Computed values

single W adatom at a square-microfacet (A-type) step on the Rh(111) surface by transition-state theory on r2SCAN+rVV10 with PBEsol's prefactor (remark: this method missed its lab check on barriers; the adatom is metastable, as it's lower once it enters or rearranges the surface; the slab's magnetism may be an artefact) -> step-edge diffusion hop rate per path along the lower side of the step at 25 °C 0.0020 s⁻¹, step-edge diffusion hop rate per path along the lower side of the step at 100 °C 2.2 s⁻¹, step-edge diffusion hop rate per path along the lower side of the step at 250 °C 6700 s⁻¹, step-edge diffusion hop rate per path along the lower side of the step at 400 °C 570000 s⁻¹